{"compound": "HfS2 (P-3m1) with 2.08% N substitution for S (6.2×10²⁰ cm⁻³)", "system": "neutral dopants periodically arranged in the layered bulk, cell fixed to the undoped r2SCAN+rVV10 one, spin-orbit interaction omitted", "method": "LAK on r2SCAN+rVV10 geometries", "remark": "the same calculation in HSE06 missed its lab check", "calculated change in the band gap on doping (between the host-like band edges) [eV]": 0.089}
{"compound": "ZnO (space group P63mc) doped with 2.6×10²¹ cm⁻³ Hf (6.25% of the Zn sublattice)", "system": "ordered doping, neutral 3m-symmetry centers, lattice parameters constrained to undoped r2SCAN values, excluding spin-orbit coupling", "method": "r2SCAN", "remark": "the same calculation in HSE06 missed its lab check; another form is close in energy, and other methods may prefer it", "calculated change in the band gap on doping (between the host-like band edges) [eV]": -0.163}
{"compound": "F-43m BP with [C_P] = 2.7×10²¹ cm⁻³ (6.25% of P sites)", "system": "non-SOC calculation, ordered array of neutral impurities, host at its undoped r2SCAN lattice constants", "method": "HSE06 on r2SCAN geometries", "remark": "this method missed its lab check", "calculated change in the band gap on doping (between the host-like band edges) [eV]": -0.075}
{"compound": "InGaZnO4 (R3m) with Sr on 6.25% of the Zn sites (7.7×10²⁰ cm⁻³)", "system": "crystal with Ga and Zn in separate layers, periodic array of neutral dopants, at the undoped r2SCAN lattice, site symmetry m, no spin-orbit coupling", "method": "TASK on r2SCAN geometries", "remark": "the same calculation in HSE06 missed its lab check", "calculated change in the band gap on doping (between the host-like band edges) [eV]": 0.082}
{"compound": "S-substituted 2H-MoSe2 (P63/mmc, 2.08% of Se replaced, N_S = 6.7×10²⁰ cm⁻³)", "system": "neutral dopants periodically arranged in the layered bulk, cell fixed to the undoped r2SCAN+rVV10 one, spin-orbit interaction omitted", "method": "TASK on r2SCAN+rVV10 geometries", "remark": "the same calculation in HSE06 missed its lab check", "calculated change in the band gap on doping (between the host-like band edges) [eV]": 0.001}
{"compound": "Hg-doped GaAs (F-43m, 6.9×10²⁰ cm⁻³, 3.12% of Ga sites substituted)", "system": "non-SOC calculation, ordered array of neutral impurities, host at its undoped r2SCAN lattice constants", "method": "HSE06 on r2SCAN geometries", "remark": "this method missed its lab check", "calculated change in the band gap on doping (between the host-like band edges) [eV]": -0.125}
{"compound": "Cl:CdSe in the wurtzite (P6₃mc) structure at [Cl] = 4.9×10²⁰ cm⁻³, i.e. 2.78% of the Se sites", "system": "ordered neutral dopants, r2SCAN+rVV10 lattice parameters of the pristine host, spin-orbit coupling neglected", "method": "HSE06 on r2SCAN geometries", "remark": "this method missed its lab check", "calculated change in the band gap on doping (between the host-like band edges) [eV]": -0.068}
{"compound": "Cl-doped CdTe (F-43m, 4.5×10²⁰ cm⁻³, 3.12% of Te sites substituted)", "system": "ordered neutral dopants, r2SCAN+rVV10 lattice parameters of the pristine host, spin-orbit coupling neglected", "method": "LAK on r2SCAN geometries", "remark": "the same calculation in HSE06 missed its lab check", "calculated change in the band gap on doping (between the host-like band edges) [eV]": -0.100}
{"compound": "Sb-doped ZnTe (F-43m, 5.6×10²⁰ cm⁻³, 3.12% of Te sites substituted)", "system": "ordered neutral dopants, r2SCAN+rVV10 lattice parameters of the pristine host, spin-orbit coupling neglected", "method": "r2SCAN", "remark": "the same calculation in HSE06 missed its lab check", "calculated change in the band gap on doping (between the host-like band edges) [eV]": -0.089}
{"compound": "R3m InGaZnO4 with 11.1% of the Zn atoms replaced by B (1.4×10²¹ cm⁻³)", "system": "gallium and zinc occupying different crystal layers, neutral dopant superlattice, r2SCAN cell parameters of the undoped host, site symmetry m (C_s), SOC excluded", "method": "r2SCAN", "remark": "the same calculation in HSE06 missed its lab check; another form is close in energy, and other methods may prefer it", "calculated change in the band gap on doping (between the host-like band edges) [eV]": 0.006}
{"compound": "Hf:MgZnO2 (Pmc2₁) at [Hf] = 6.6×10²⁰ cm⁻³, i.e. 3.12% of the Mg sites", "system": "ordered alloy phase, periodic dopants in the neutral charge state, undoped r2SCAN lattice vectors, spin-orbit effects omitted", "method": "LAK on r2SCAN geometries", "remark": "the same calculation in HSE06 missed its lab check", "calculated change in the band gap on doping (between the host-like band edges) [eV]": -0.071}
{"compound": "GaSb (F-43m) with Ge on 3.12% of the Sb sites (5.5×10²⁰ cm⁻³)", "system": "periodic array of neutral dopants, at the undoped r2SCAN+rVV10 lattice, no spin-orbit coupling", "method": "TASK on r2SCAN geometries", "remark": "the same calculation in HSE06 missed its lab check", "calculated change in the band gap on doping (between the host-like band edges) [eV]": -0.029}
{"compound": "Ge-doped InN (P63mc, 1.39% of In sites substituted, 4.5×10²⁰ cm⁻³)", "system": "non-SOC calculation, ordered array of neutral impurities, host at its undoped r2SCAN lattice constants", "method": "LAK on r2SCAN geometries", "remark": "the same calculation in HSE06 missed its lab check", "calculated change in the band gap on doping (between the host-like band edges) [eV]": -0.018}
{"compound": "Sb-substituted 2H-MoTe2 (P63/mmc, 6.25% of the Te sublattice, 1.6×10²¹ dopants/cm³)", "system": "neutral dopants periodically arranged in the layered bulk, cell fixed to the undoped r2SCAN+rVV10 one, spin-orbit interaction omitted", "method": "TASK on r2SCAN+rVV10 geometries", "remark": "the same calculation in HSE06 missed its lab check", "calculated change in the band gap on doping (between the host-like band edges) [eV]": -0.262}
{"compound": "Pb-doped SiGe (F-43m, 3.7×10²⁰ cm⁻³, 1.56% of Si sites substituted)", "system": "ordered alloy phase, periodic dopants in the neutral charge state, undoped r2SCAN lattice vectors, spin-orbit effects omitted", "method": "HSE06 on r2SCAN geometries", "remark": "this method missed its lab check", "calculated change in the band gap on doping (between the host-like band edges) [eV]": -0.039}
{"compound": "Be-doped AlAs (F-43m, 6.8×10²⁰ cm⁻³, 3.12% of Al sites substituted)", "system": "non-SOC calculation, ordered array of neutral impurities, host at its undoped r2SCAN lattice constants", "method": "LAK on r2SCAN geometries", "remark": "the same calculation in HSE06 missed its lab check", "calculated change in the band gap on doping (between the host-like band edges) [eV]": -0.022}
{"compound": "SnO2 (space group P42/mnm) with 1.04% of the O atoms replaced by Se (5.7×10²⁰ cm⁻³)", "system": "neutral dopant array, unrelaxed cell (undoped r2SCAN lattice), site symmetry m, SOC off", "method": "LAK on r2SCAN geometries", "remark": "the same calculation in HSE06 missed its lab check; another form is close in energy, and other methods may prefer it; other states lie between the host-like edges", "calculated change in the band gap on doping (between the host-like band edges) [eV]": 0.099}
{"compound": "Si-doped GaSb (F-43m, 5.5×10²⁰ cm⁻³, 3.12% of Ga sites substituted)", "system": "ordered neutral dopants, r2SCAN+rVV10 lattice parameters of the pristine host, spin-orbit coupling neglected", "method": "TASK on r2SCAN geometries", "remark": "the same calculation in HSE06 missed its lab check", "calculated change in the band gap on doping (between the host-like band edges) [eV]": -0.029}
{"compound": "Se-substituted 2H-WS2 (P63/mmc, 6.25% of the S sublattice, 2.3×10²¹ dopants/cm³)", "system": "neutral dopants periodically arranged in the layered bulk, cell fixed to the undoped r2SCAN+rVV10 one, spin-orbit interaction omitted", "method": "HSE06 on r2SCAN+rVV10 geometries", "remark": "this method missed its lab check", "calculated change in the band gap on doping (between the host-like band edges) [eV]": -0.033}
{"compound": "arsenic-doped Si3Ge (P-4m2) containing 3.8×10²⁰ cm⁻³ of substitutional As_Si (1.04% of that sublattice)", "system": "ordered alloy, charge-neutral dopants repeated periodically, Si_2Ge_2-coordinated site, cell at the pristine-host r2SCAN lattice, site symmetry mm2 (C2v), spin-orbit omitted", "method": "TASK on r2SCAN geometries", "remark": "the same calculation in HSE06 missed its lab check; another form is close in energy, and other methods may prefer it", "calculated change in the band gap on doping (between the host-like band edges) [eV]": -0.016}
{"compound": "InSb (F-43m) with Si on 6.25% of the Sb sites (9.0×10²⁰ cm⁻³)", "system": "periodic array of neutral dopants, at the undoped r2SCAN+rVV10 lattice, no spin-orbit coupling", "method": "HSE06 on r2SCAN geometries", "remark": "this method missed its lab check", "calculated change in the band gap on doping (between the host-like band edges) [eV]": -0.027}
{"compound": "Zn2SnO4 (P4122) doped with 3.1×10^21 cm^-3 Sb on Sn sites (25% substitution)", "system": "non-SOC calculation, ordered array of neutral impurities, host at its undoped r2SCAN lattice constants", "method": "HSE06 on r2SCAN geometries", "remark": "this method missed its lab check", "calculated change in the band gap on doping (between the host-like band edges) [eV]": -0.485}
{"compound": "4H-SiC (P63mc) with Ti on 1.56% of the C sites (7.6×10²⁰ cm⁻³)", "system": "periodic array of neutral dopants, site beside 4 Si (quasi-cubic), at the undoped r2SCAN lattice, site symmetry m, no spin-orbit coupling", "method": "r2SCAN", "remark": "the same calculation in HSE06 missed its lab check; other states lie between the host-like edges", "calculated change in the band gap on doping (between the host-like band edges) [eV]": 0.151}
{"compound": "Mo-doped α-Ga2O3 (R-3c) with 3.12% of the Ga sites substituted (1.3×10²¹ cm⁻³)", "system": "non-SOC calculation, ordered array of neutral impurities, host at its undoped r2SCAN lattice constants", "method": "LAK on r2SCAN geometries", "remark": "not checked against measurements; other states lie between the host-like edges", "calculated change in the band gap on doping (between the host-like band edges) [eV]": 0.136}